formula	space group	system	method	result
tantalum(IV) carbide (TaC)	#225	cell parameters taken from ZrC	DFT-LDA	average nearest-neighbour interatomic distance 2.321 Å; ⟨d⟩ from the Ta site to its 6 NNs 2.321 Å
Sr2HfTiO6	Amm2	+3% biaxial strain in the (001) plane, other dimensions held	r2SCAN meta-GGA	average nearest-neighbour interatomic distance 2.093 Å; largest Ti–ligand distance in the first coordination shell 1.980 Å